{"formula": "H_i in a-In-Ga-O (In:Ga = 1:2)", "case": "averaged over 9 sites with the hydroxyl O coordinated by 1 In and 1 Ga, EF at the CBM, referenced to ½H2", "xc": "HSE06", "remark": "a learned potential made the glass; not checked against measurements", "formation energy in charge state +1 [eV]": -0.58}
{"formula": "CH2C(C)CH2* on Ru(10-11)", "xc": "optB88-vdW//rev-vdW-DF2", "remark": "the same calculation in rev-vdW-DF2 missed its lab check", "reaction energy of formation from gaseous CH4 and gaseous H2 [eV]": 2.83}
{"formula": "oxygen interstitial (O_i) in low-density amorphous InGaZnO4, density 5.53 g/cc", "case": "at a site where it rests at charge 0 as a peroxide ion, with O bonded to Ga at 1.91 Å, Zn at 2.02 Å, and O bonded to Zn at 1.90 Å, In at 2.20 Å, Fermi level at the conduction band minimum, against ½O2", "xc": "HSE06 (relaxed in HSE06)", "remark": "a learned potential made the glass; not checked against measurements, and a related check on crystals missed; one site in one model; includes a lasting rearrangement of the glass; a lower form of another sort isn't counted", "formation energy in charge state -1 [eV]": 0.26}
{"formula": "SiHN(CH3)2* on W(110)", "xc": "r2SCAN+rVV10//rev-vdW-DF2", "remark": "the same calculation in rev-vdW-DF2 missed its lab check", "ΔEf [CH4(g)/NH3(g)/SiH4(g)/H2(g) reference] [eV]": -0.83}